Simulation summary

crystal  symmetry  case  theory  volume per atom [Å^3/atom]
Bi$_{2}$RuAlO$_{6}$  R$\bar{3}$m, no. 166  -  DFT-r2SCAN  12.0
Au$_{2}$In$_{2}$Sb  P$\bar{3}$m1, no. 164  +2% biaxial strain parallel to (0001)  DFT-PBEsol  23.7
LiCa2AgCl6  R3  -1% biaxial strain in the (0001) plane  DFT-HSE06  24.8
CH$_{6}$F$_{6}$N$_{3}$Sb  R$\bar{3}$m, no. 166  -  r2SCAN+D4  10.0
GaAl$_{4}$P$_{4}$As  I$\bar{4}$, no. 82  -  PBEsol+D3(BJ)  20.5
VRuIrSi$_{3}$  Pmm2, no. 25  -  DFT-r2SCAN  15.3
NaScAg2Cl6  R3  at 6 GPa  DFT-r2SCAN  20.9
HfTiSe$_{4}$  Cm, no. 8  -  r2SCAN+D3(BJ)  23.6